Task: estimate the MACE-MPA-0 (machine-learned potential) result for PtNi3Ge4 in Pm, No. 6.
Answer: shear modulus (Hill average) 48.56 GPa, Young's modulus (Hill average) 128.9 GPa, Poisson's ratio (Hill average) 0.327, longitudinal speed of sound in a polycrystal 4.480 km/s, transverse speed of sound in a polycrystal 2.270 km/s and elastic Debye temperature 310.1 K

Task: estimate the SevenNet-0 (machine-learned potential) result for AuAlSiSe4 in I-4, No. 82.
Answer: shear modulus (Hill average) 15.56 GPa, Young's modulus (Hill average) 40.52 GPa, elastic constant C11 47.86 GPa, elastic constant C12 23.05 GPa, elastic constant C13 29.11 GPa and elastic constant C33 50.93 GPa

Q: What does r2SCAN give for NaBaCdSb in F-43m, No. 216?
A: The shear modulus (Hill average) is 9.58 GPa, the Young's modulus (Hill average) is 25.61 GPa, the elastic constant C11 is 44.57 GPa, the elastic constant C12 is 16.81 GPa and the elastic constant C44 is 7.45 GPa.

Q: What does EAM (force field) give for FeAg8 in I4/mmm, No. 139?
A: The shear modulus (Hill average) is 37.26 GPa, the Young's modulus (Hill average) is 101.0 GPa, the elastic constant C11 is 175.4 GPa, the elastic constant C12 is 68.84 GPa, the elastic constant C13 is 102.1 GPa and the elastic constant C33 is 145.4 GPa.

Q: What does MACE-MPA-0 (machine-learned potential) give for La2CuIrAs2O2 in P-4m2, No. 115?
A: The shear modulus (Hill average) is 32.51 GPa, the Young's modulus (Hill average) is 87.01 GPa, the elastic constant C11 is 149.6 GPa, the elastic constant C12 is 72.64 GPa, the elastic constant C13 is 71.49 GPa and the elastic constant C33 is 97.84 GPa.

Q: What does PET-OMat-S (machine-learned potential) give for FeCo2B4 in Immm?
A: The shear modulus (Hill average) is 126.0 GPa, the Young's modulus (Hill average) is 329.1 GPa, the Poisson's ratio (Hill average) is 0.306, the longitudinal speed of sound in a polycrystal is 8.166 km/s, the transverse speed of sound in a polycrystal is 4.317 km/s and the elastic Debye temperature is 730.4 K.

Q: What does CHGNet 0.3.0 (machine-learned potential) give for MgCo2F6 in P-31m, No. 162 (remark: doubtful: it relaxed to a cell whose proportions differ from the given one's by over 8%)?
A: The shear modulus (Hill average) is 20.45 GPa, the Young's modulus (Hill average) is 55.04 GPa, the elastic constant C11 is 87.45 GPa, the elastic constant C12 is 49.66 GPa, the elastic constant C13 is 47.88 GPa and the elastic constant C33 is 73.00 GPa.

Task: estimate the LDA result for KBaAs in F-43m, No. 216.
Answer: shear modulus (Hill average) 11.83 GPa, Young's modulus (Hill average) 30.96 GPa, elastic constant C11 47.85 GPa, elastic constant C12 16.39 GPa and elastic constant C44 9.77 GPa

Task: estimate the PBEsol result for Ga2SbP in Pmc21.
Answer: shear modulus (Hill average) 39.19 GPa, Young's modulus (Hill average) 98.00 GPa, Poisson's ratio (Hill average) 0.250, Vickers hardness (empirical estimate) 5.917 GPa and longitudinal speed of sound in a polycrystal 4.823 km/s

Q: What does MACE-MPA-0 (machine-learned potential) give for LiBa2CuO4 in P4/mmm, No. 123?
A: The shear modulus (Hill average) is 36.16 GPa, the Young's modulus (Hill average) is 94.06 GPa, the elastic constant C11 is 170.1 GPa, the elastic constant C12 is 26.00 GPa, the elastic constant C13 is 40.34 GPa and the elastic constant C33 is 153.9 GPa.

Task: estimate the PET-OMat-S (machine-learned potential) result for Sc4RuNi in I422, No. 97 (at a pressure of 4 GPa).
Answer: shear modulus (Hill average) 25.30 GPa, Young's modulus (Hill average) 69.87 GPa, elastic constant C11 135.6 GPa, elastic constant C12 100.6 GPa, elastic constant C13 59.72 GPa and elastic constant C33 169.2 GPa

Task: estimate the PET-MAD-S 1.6 (machine-learned potential) result for CsRbBr2F4 in R-3m.
Answer: shear modulus (Hill average) 7.25 GPa, Young's modulus (Hill average) 19.29 GPa, elastic constant C11 21.67 GPa, elastic constant C12 13.55 GPa, elastic constant C13 14.26 GPa and elastic constant C33 58.41 GPa